First-principles data

Crystal & Space group & System & Theory & Remark & Result \\
\hline
amorphous In-Zn oxide (In:Zn = 5:1) & - & In atom (neighbours O at 2.00, 2.06, 2.10, 2.18 and 2.33 Å; nearest metal In at 3.24 Å; 2.87 Å from the defect) at interstitial H (charge +1; as a hydroxyl; nearest metals In at 2.5 Å, In at 2.6 Å, In at 2.7 Å, In at 2.9 Å and In at 3.0 Å) & r²SCAN & not checked against measurements; a learned potential made the glass; without the cell's charged background, about 0.2 eV higher per unit of positive charge; with the core hole its sign may differ & ΔE$_{B}$(In 1s, initial state) with respect to the pristine-film In average 0.15 eV; In 1s binding energy shift without final-state effects, relative to the same atom in the absence of the defect 0.36 eV \\
cod adsorbed on Ir(111) & - & cod: 1,5-cyclooctadiene & detailed balance with unit sticking on r2SCAN+rVV10//rev-vdW-DF2 & the same calculation in rev-vdW-DF2 missed its lab check on binding energies & log10(k$_{d}$/s⁻¹) for desorption at 200 °C -7.9; log10(k$_{d}$/s⁻¹) for desorption at 300 °C -3.2; log10(k$_{d}$/s⁻¹) for desorption at 400 °C 0.1 \\
I* on Si-terminated NiSi$_{2}$(111) (* = surface-bound atom) & - & - & rev-vdW-DF2 & - & ΔZPE_ads 0.01 eV; total net Bader charge summed over the adsorbate atoms -0.43 e; ΔΦ (after minus before adsorption) at one adsorbate per 1.15 nm² 0.17 eV; highest unscaled harmonic adsorbate frequency ω$_{max}$ 130 cm⁻¹ \\
one Na atom on free-standing monolayer 1T-SnS2 with one S vacancy in the upper face & - & - & RPBE on r2SCAN+rVV10 geometries & not checked against measurements; a trap on the path costs more to leave & penetration barrier from above, relative to the landing site 1.12 eV; ΔE‡ for upward passage through the sheet, relative to the landing site on the lower face 1.57 eV \\
wurtzite CdSe & - & Mo replacing Cd, best-case growth conditions for incorporation, μ_Mo = 0 eV and μ_Cd = -0.32 eV with the elemental standard states as zero & r2SCAN+rVV10 with HSE06 band edges & not checked against measurements & formation energy at the VBM for charge state +2 0.30 eV; formation energy at the VBM for charge state +1 1.27 eV; formation energy at the VBM for charge state 0 2.82 eV; defect formation energy at mid-gap 1.88 eV \\
an O vacancy near the interface of amorphous ZrO2 on amorphous Al2O3 & - & 5.7 Å into the amorphous ZrO2 from interface 1, at a site bonded to 3 Zr & TASK & one site in one model; the glass itself may hold the carrier; a lower structure may be missing; the same calculation in HSE06 missed its lab check & (+2/+1) charge transition level above the a-ZrO$_{2}$ VBM 3.96 eV \\
the reaction SiCl2CH3* → SiClCH3* + Cl* on Cu(111) & - & - & optB88-vdW//rev-vdW-DF2 & the same calculation in rev-vdW-DF2 missed its lab check & activation barrier relative to the adsorbed reactant 0.29 eV \\
Rh$_{8}$Sr$_{3}$B$_{6}$ & Fmmm, No. 69 & relaxed using the r2SCAN functional, a the shortest axis and c the longest & LAK + Boltzmann transport with a constant mean free path & not checked against measurements & transverse Lorentz-force magnetoresistance Δρ/ρ (mean over three axes, B × MFP = 100 T nm) 2.1 %; transverse Lorentz-force magnetoresistance Δρ/ρ (mean over three axes, B × MFP = 1000 T nm) 61 %; three-axis-averaged longitudinal orbital magnetoresistance at Bλ = 100 T·nm 0.62 %; three-axis-averaged longitudinal orbital magnetoresistance at Bλ = 1000 T·nm 10 % \\
Mo(PhEt)2 adsorbed on Mo(110) precovered with 4.6 NH per nm² & - & 1.75 nm² cell, PhEt: ethylbenzene & RPBE//rev-vdW-DF2 & the same calculation in rev-vdW-DF2 missed its lab check on clean surfaces & energy of adsorption (negative = exothermic) 1.51 eV; E$_{ads}$ − E$_{ads}$(clean surface), positive if weaker 1.30 eV \\
monoclinic Ga$_{2}$O$_{3}$ & - & C replacing O, threefold-coordinated O site (two tetrahedral Ga neighbors), +4 charge state, C relaxed off-site, resembling an interstitial-vacancy pair, free-carrier scattering neglected, defect concentration 1×10²⁰ cm⁻³, directionally averaged & r2SCAN + T-matrix and Boltzmann transport & this method missed its lab check on dopants that give free carriers; the defect's scattering is probably a little low; probably a little high, from the phonon mesh; rough, as a distortion around the defect is nearly unstable & relative lowering of the 300 K lattice thermal conductivity 49 %; Δ(1/κ) at 300 K 51 m K/kW \\
α-cristobalite SiO$_{2}$(101) with 4.9 Q³ silanols/nm² & - & surface O atom (bonded to H and Si, and to Al of the adsorbate; level with the adsorbate-free surface's top heavy atom) beside intact adsorbed Al(OiPr)3, adsorbate coverage of 0.61 per nm² & HSE06 ΔSCF on r2SCAN+rVV10 geometries & its lab check passed, but had no case like this & binding energy E$_{b}$ of the oxygen 1s level with respect to the vacuum level of the surface without adsorbates (calibrated to one measured line) 539.85 eV; E$_{B}$(O 1s) − E$_{B}$(substrate O 1s) 1.90 eV \\
amorphous mixed oxide of indium, gallium and zinc in the atomic proportions 1:2:1 & - & O atom (bonded to 2 In and 1 Ga; to 2 In and 2 Ga without the defect; 2.52 Å from the defect) at interstitial H (charge -1; as a hydroxyl; nearest metals Ga at 2.4 Å, In at 2.5 Å, Ga at 2.8 Å, Ga at 2.9 Å and In at 3.0 Å) & LAK on r2SCAN geometries & such values missed their lab check; a learned potential made the glass; it may ionize in a larger cell; metals trap two of the electrons, and in HSE06 such forms are almost never as stable as charge +1; includes a lasting rearrangement of the glass & C_Q (e²qQ/h) of ¹⁷O 4.42 MHz \\
gaseous TeBr4 & - & name: tellurium tetrabromide & binary-encounter-Bethe (BEB) theory on Hartree-Fock orbitals with an ωB97M-V threshold & not checked against measurements & maximum of the total ionization cross section σ$_{ion}$(E) for electron collisions 19.8 Å²; incident electron energy at maximum ionization cross section 62 eV \\
gaseous Te(NH2)(NEtMe) & - & name: amido(ethylmethylamido)tellurium & B2GP-PLYP-D3(BJ)//ωB97X-D3(BJ) & not checked against measurements & vertical IE 7.91 eV; adiabatic electron affinity (AEA) 0.33 eV; vertical detachment energy of the anion 1.50 eV \\
reaction Ni(Me-amd)2(g) → Ni(s) + HMe-amd(g) + CH3NC(CH3)NCH2(g) & - & HMe-amd: N,N'-dimethylacetamidine, Me-amd: N,N'-dimethylacetamidinate & rev-vdW-DF2 & this method missed its lab check, putting depositions too far uphill & electronic energy change of the reaction, ΔE 0.25 eV; free energy of reaction, ΔG$_{r}$, at 200 °C and a partial pressure of 1 bar for each gas -0.57 eV; free energy of reaction, ΔG$_{r}$, at 300 °C and a partial pressure of 1 bar for each gas -0.73 eV; free energy of reaction, ΔG$_{r}$, at 400 °C and a partial pressure of 1 bar for each gas -0.89 eV \\
one Cu atom on free-standing pristine monolayer 1T-ZrS2 & - & at the transition state for passing through & r2SCAN+rVV10 & - & perpendicular distance from the mid-plane of the sheet 0.35 Å; Bader charge on the Cu atom 0.31 e; distance of closest approach between Cu and S atoms 2.13 Å; distance of closest approach between Cu and Zr atoms 2.49 Å; energy cost of deforming the sheet 2.41 eV \\
interstitial O in amorphous In-Ga-Zn oxide (In:Ga:Zn = 2:3:1) & - & at a site where it rests at charge 0 as a peroxide ion, with O bonded to Ga at 1.93 Å, In at 2.18 Å, In at 2.41 Å, and O bonded to Ga at 2.04 Å, Ga at 2.25 Å, Fermi level at the conduction band minimum, against ½O2 & HSE06 (relaxed in HSE06) & a learned potential made the glass; not checked against measurements, and a related check on crystals missed; one site in one model & E^f (q = 0) 1.06 eV; E^f (q = -1) 0.09 eV; E^f (q = -2) -1.42 eV \\
In$_{2}$O$_{3}$ (amorphous) & - & O atom (bonded to 3 In at 2.23 to 2.25 Å), quenched, defect-free, sample ID 4 & LAK on r2SCAN geometries & such values missed their lab check; a learned potential made the glass & C_Q (e²qQ/h) of ¹⁷O 2.72 MHz \\
F_O in amorphous In-Ga-Zn-O (In:Ga:Zn = 1:1:4) & - & where the host O had bonds of 1.84, 1.99, 2.18 and 2.25 Å to Ga, Zn, In and Zn, respectively & DD-PBE0 & a learned potential made the glass; not checked against measurements; one site in one model & (-1/+1) thermodynamic transition level below the conduction band edge 0.00 eV \\
amorphous mixed oxide of indium, gallium and zinc in the atomic proportions 3:1:1 & - & O atom (bonded to 1 In, 1 Ga and 1 Zn; 3.88 Å from the defect) at an O vacancy (charge +2; the missing O was bonded to 2 In and 2 Zn; nearest metals Zn at 2.2 Å, Zn at 2.7 Å, In at 2.9 Å, Ga at 3.1 Å and Ga at 3.1 Å) & r²SCAN & not checked against measurements; a learned potential made the glass; without the cell's charged background, about 0.2 eV higher per unit of positive charge; with the core hole its sign may differ & ΔE$_{B}$(O 1s, initial state) with respect to the pristine-film O average -0.05 eV; O 1s binding energy shift without final-state effects, relative to the same atom in the absence of the defect -0.44 eV \\
InGaZnO$_{4}$ (amorphous) & - & O atom (bonded to 2 Ga and 2 Zn; 2.83 Å from the defect) at an O vacancy (charge 0; the missing O was bonded to 1 In and 2 Ga; nearest metals Ga at 1.6 Å, Ga at 1.8 Å, In at 2.3 Å, Zn at 2.9 Å and Zn at 3.0 Å) & r²SCAN & such values missed their lab check; a learned potential made the glass & C_Q (e²qQ/h) of ¹⁷O -3.32 MHz; EFG asymmetry parameter η 0.87 \\
GaAs & P6$_{3}$mc, No. 186 & inversion boundary (IDB* model) with (11$\bar{2}$0) boundary plane & PBEsol on r2SCAN geometries & not checked against measurements & fault energy per unit area 234 mJ/m² \\
Ni in place of one Co atom 1.9 Å below the ferromagnetic Co(0001) surface & - & - & rev-vdW-DF2 & this method missed its lab check on pure metals & substitution energy (Ni taken from ferromagnetic solid Ni, Co returned to ferromagnetic solid Co) 0.00 eV; segregation energy E$_{seg}$ with respect to the same type of site at a depth of 4.0 Å (negative if this site is favoured) 0.05 eV \\
Mo$_{3}$Al$_{8}$ & C2/m, No. 12 & Cl interstitial defect, unit cell angle β = 101° & RPBE & not checked against measurements; may not be converged with the cell's size & relative formation energy of Cl (most stable site = 0) under extreme Al-rich conditions, at which a native defect forms at no energy cost 3.28 eV; relative formation energy of Cl (most stable site = 0) under extreme Mo-rich conditions, at which a native defect forms at no energy cost 1.80 eV; formation energy above that of the most favorable Cl site, for chemical potentials at the middle of their allowed range 2.09 eV \\
the I2 stacking fault on (0001) in a random wurtzite Zn0.667Mg0.333O alloy & - & without segregation & PBEsol on r2SCAN geometries & the same calculation in r2SCAN missed its lab check & γ$_{SF}$ 96.2 mJ/m² \\
the aqueous reaction H2O + H8OSi4 (SMILES O[SiH]1[SiH2][SiH2][SiH2]1) → SiH(OH)2(SiH2SiH2SiH3) & - & undissociated molecules at 1 mol/L in pure water, no explicit solvent & DLPNO-CCSD(T)/CBS//B3LYP-D4 plus ωB97M-V/SMD solvation & checked against only a few measurements & ΔG of reaction (25 °C) -123.1 kJ mol⁻¹ \\
dissociative ionization of gaseous CFClBr$_{2}$ into CFBr$_{2}$ + Cl⁺ + 2 e⁻ by electron impact & - & - & CCSD(T)//ωB97X-D3(BJ) & - & thermochemical reaction threshold ΔE(0 K) 16.06 eV \\
elementary step SiH$_{4}$(ads) + F(ads) → SiH$_{3}$(ads) + HF(ads) on tetragonal WSi$_{2}$(112) with Si termination & - & - & r2SCAN+rVV10//rev-vdW-DF2 & the same calculation in rev-vdW-DF2 missed its lab check & E$_{act}$ vs. separately adsorbed reactants 2.05 eV \\
SiO2 on relaxed Si0.5Ge0.5(001) & - & O atom (bonded to 2 Si at 1.63 to 1.67 Å with an angle of 117°; 3.1 Å from the defect's centre; 0.4 Å into the amorphous SiO2 from the interface) at a Ge dangling bond (backed by two Si and one Ge) (charge +1; 1.7 Å into the Si0.5Ge0.5 from the interface) in a stack & PBEsol ΔSCF on HSE06 geometries & atoms' shifts narrowly missed their lab check; one small model of the interface; the alloy is an ordered stand-in; a final state kept from drawing electrons into an empty level & O 1s binding energy shift relative to the average inside the defect-free amorphous SiO$_{2}$ -0.94 eV; initial-state contribution to the O 1s core-level shift relative to the mean line position inside defect-free amorphous SiO$_{2}$ 0.34 eV; O 1s final-state shift, referenced to the mean peak position in the interior of the pristine amorphous SiO$_{2}$ -1.28 eV \\
amorphous mixed oxide of indium, gallium and zinc in the atomic proportions 3:1:2 & - & O atom (bonded to 1 In and 3 Zn at 1.89 to 2.29 Å), quenched, defect-free, sample ID 4 & r²SCAN & such values missed their lab check; a learned potential made the glass & C_Q (e²qQ/h) of ¹⁷O -3.88 MHz; EFG asymmetry parameter η 0.24 \\
C$_{2}$H$_{4}$O$_{2}$S in water & - & singlet, protonated at carboxyl O and thiol S; ligand, in any protonation state: thioglycolate & ωB97M-V/SMD//B3LYP-D4 with no outer waters & - & IAO charge on the most negative donor atom -0.59 e; IAO charge on the most positive H 0.431 e \\
bare Ru(0001) & - & reaction [C5H7O2]* + MoCl5 → Cl* + [C5H7O2]MoCl4* at a full inhibitor layer of acetylacetone (enol) (bound by Hacac → C5H7O2* + ½ H2; 2.5 per nm²), 1.57 nm² cell & r2SCAN+rVV10 & not checked against measurements & reaction energy to the adsorbed products, relative to the separated reactants -2.96 eV \\